InGaZnO₄ in the amorphous state, O atom (bonded to 2 In, 1 Ga and 1 Zn; 2.89 Å from the defect) at interstitial H (charge -1; as H on metal; nearest metals Ga at 1.8 Å, In at 1.9 Å, Ga at 2.7 Å, Zn at 3.0 Å and In at 3.1 Å) / DFT (r2SCAN) (remark: such values missed their lab check; a learned potential made the glass; usually not the lowest form at this charge) / quadrupole coupling C_Q of ¹⁷O 3.51 MHz / field-gradient asymmetry η 0.43